First-principles data

crystal & space group & case & method & remark & isotropic part of the ²⁹Si hyperfine tensor [MHz] & ²⁹Si anisotropic hyperfine parameter b (with A∥ = a + 2b) [MHz] \\
\hline
4H-SiC & P63mc & As on Si's site next to Cl on C's site, 4H polytype, charge +1, spin 1/2, on the hexagonal site of C and the hexagonal site of Si, about Cs symmetry, nucleus: Si with 4 C at 1.88 to 1.90 Å, 2.65 Å from the atom with the most spin, mean of 2 alike & r²SCAN on HSE06 geometries & the isotropic part lacks core polarization & -23.3 & -1.06 \\
diamond cubic Si & Fd$\bar{3}$m & (Bi$_{\mathrm{Si}}$–Va$_{\mathrm{Si}}$) defect complex, charge -1, spin 1, about C3v symmetry, nucleus: Si with 4 Si at 2.36 to 2.37 Å, 2.36 Å from the atom with the most spin, mean of 6 alike & HSE06 hybrid DFT & the isotropic part lacks core polarization & -5.27 & -1.97 \\